First-principles data

bare ruthenium(0001), reaction [C6H13S]* + Ru(EtCp)2 → EtCp* + [C6H13S]Ru(EtCp) (Ru(EtCp)2 = bis(ethylcyclopentadienyl)ruthenium) at a full inhibitor layer of hexanethiol (bound by HexSH → C6H13S* + ½ H2; 5.7 per nm²), less one molecule per cell,, 1.57 nm² supercell, gas pressure 10 Pa by transition-state theory on rev-vdW-DF2//r2SCAN+rVV10 (remark: not checked against measurements; an inhibitor lifts off the surface, over an unknown barrier; from a constrained structure, not a true saddle; includes a rearrangement of the surface; the final products' energy is unknown; the top may be a constrained point on the way into the layer; with estimated vibrations) => log10 of net reaction events per site per second at 150 °C, disregarding competing reactions -38.2, log10 of net reaction events per site per second at 250 °C, disregarding competing reactions -31.2, log10 of net reaction events per site per second at 350 °C, disregarding competing reactions -26.4